Au vacancy on Al-terminated P21/m AuAl(001), ideal cut, lowest-energy termination, cell with β = 92° | r²SCAN (remark: not checked against measurements; its lowest form is Au vacancy plus Al on Au's site plus Au on Al's site; may depend on the cell's size; this ideal face wouldn't be stable in equilibrium) | E$_{form}$^eff (T = 300 °C, vs. bulk crystal at exact stoichiometry): -0.39 eV
Mo_1 on Fe(100) | RPBE | distance to the closest Fe atom at the energetically most favorable site: 2.40 angstrom | adatom height at the lowest-energy site, relative to the outermost atom of the clean surface: 1.30 angstrom | Bader charge in the most favourable adsorption site: 0.02 e | adatom local spin magnetic moment, magnitude, by Hirshfeld analysis at the energetically most favourable site: 1.43 Bohr magnetons